First-principles data

Formula & Symmetry & Functional & Result \\
\hline
PtRhW & Imm2 & r²SCAN & unscreened plasma energy of free electrons 6.45 eV; least unscreened plasma energy over polarisations 4.11 eV; sunlight absorbed by an opaque piece 36 %; daylight through a 10 nm film 11 %; width of hyperbolic range 0.00 eV; mean interband ε2 from 800 to 2500 nm 30 \\
Mn3Si4 & I4/mmm & r²SCAN & unscreened plasma energy of free electrons 2.93 eV; least unscreened plasma energy over polarisations 1.36 eV; lowest plasmon 23.64 eV; sunlight absorbed by an opaque piece 55 %; daylight through a 10 nm film 22 %; width of hyperbolic range 0.00 eV \\